Simulation summary

[r2SCAN+rVV10] rock salt CdO: volumetric mass density = 8.28 g/cm^3, energy relative to competing phases = -347 meV atom⁻¹, E_coh per atom = 3.40 eV per atom; vs expt.: density = 8150 kg/m³ (cubic, 298 K), cohesive energy = 148 kcal/mol
[DFT (r2SCAN)] TiTaB3 in Cmcm: volumetric mass density = 9.02 g/cm^3, energy relative to competing phases = 16 meV atom⁻¹, E_coh per atom = 7.25 eV per atom, N(E_F) = 0.15 per eV per atom
[DFT (r2SCAN)] TaW2ReB2 in Fmm2: volumetric mass density = 16.93 g/cm^3, E_coh per atom = 7.68 eV per atom, N(E_F) = 0.549 per eV per atom
[DFT (r2SCAN)] Ga₄Ti₈N in P4/mmm, tetragonal: volumetric mass density = 5.74 g/cm^3, energy relative to competing phases = 72 meV atom⁻¹, E_coh per atom = 4.82 eV per atom, N(E_F) = 0.55 per eV per atom
[DFT (r2SCAN)] AlTa₆C₆O₂ in P4̄m2, tetragonal: volumetric mass density = 12.04 g/cm^3, energy relative to competing phases = 61 meV atom⁻¹, E_coh per atom = 8.01 eV per atom, N(E_F) = 0.19 per eV per atom
[DFT (r2SCAN)] ScTi3V4W4B8C4 in Pmm2: volumetric mass density = 8.67 g/cm^3, energy relative to competing phases = 39 meV atom⁻¹, E_coh per atom = 6.93 eV per atom, N(E_F) = 0.36 per eV per atom
[DFT (r2SCAN)] GaHf₂N in P6₃/mmc, hexagonal: volumetric mass density = 11.90 g/cm^3, energy relative to competing phases = 46 meV atom⁻¹, E_coh per atom = 6.30 eV per atom, N(E_F) = 0.29 per eV per atom
[DFT (r2SCAN)] Fe₅Mn₃Ti₄ in P6̄m2, hexagonal: volumetric mass density = 6.53 g/cm^3, energy relative to competing phases = 29 meV atom⁻¹, E_coh per atom = 4.46 eV per atom, N(E_F) = 0.68 per eV per atom
[DFT-PBEsol] YB₂C₄ in Ibam, orthorhombic: volumetric mass density = 3.46 g/cm^3, energy relative to competing phases = 105 meV atom⁻¹, N(E_F) = 0.21 per eV per atom
[DFT (r2SCAN)] Co₂DySi₂ in I4/mmm, tetragonal: volumetric mass density = 7.79 g/cm^3, energy relative to competing phases = -94 meV atom⁻¹, N(E_F) = 0.43 per eV per atom
[DFT (r2SCAN)] AlNa₂Si₃ON₅ in P3₁, trigonal: volumetric mass density = 3.15 g/cm^3, energy relative to competing phases = 34 meV atom⁻¹, E_coh per atom = 5.36 eV per atom
[DFT (r2SCAN)] ZrHfCa₂O₆ in P4₂/n, tetragonal: volumetric mass density = 5.71 g/cm^3, energy relative to competing phases = 30 meV atom⁻¹, E_coh per atom = 6.92 eV per atom
[DFT (r2SCAN)] Hf7ZrO16 in I-4m2: volumetric mass density = 9.94 g/cm^3, energy relative to competing phases = 45 meV atom⁻¹, E_coh per atom = 7.74 eV per atom
[DFT (r2SCAN)] Ta₃N in C2/m, monoclinic: volumetric mass density = 15.65 g/cm^3, E_coh per atom = 7.90 eV per atom, N(E_F) = 0.403 per eV per atom
[DFT (r2SCAN)] Mg2SnO4 in P4122: volumetric mass density = 4.76 g/cm^3, energy relative to competing phases = -11 meV atom⁻¹, E_coh per atom = 5.09 eV per atom; vs expt.: Mg2SnO4 (spinel, Fd-3m): density = 4.864 g/cm³ (X-ray density)
[r2SCAN+rVV10] In2BrCl in Amm2: volumetric mass density = 4.82 g/cm^3, energy relative to competing phases = 11 meV atom⁻¹, E_coh per atom = 2.89 eV per atom
[DFT (r2SCAN)] Zr₂CsN₃ in P3̄m1, trigonal: volumetric mass density = 6.32 g/cm^3, energy relative to competing phases = -3 meV atom⁻¹, E_coh per atom = 5.83 eV per atom
[DFT (r2SCAN)] Y₂O₄ in P3₁21, trigonal: volumetric mass density = 5.21 g/cm^3, energy relative to competing phases = 1 meV atom⁻¹, E_coh per atom = 6.50 eV per atom
[DFT (r2SCAN)] Bi₂Ca₄O₉ in P6₃/m, hexagonal: volumetric mass density = 5.01 g/cm^3, energy relative to competing phases = 84 meV atom⁻¹, E_coh per atom = 4.74 eV per atom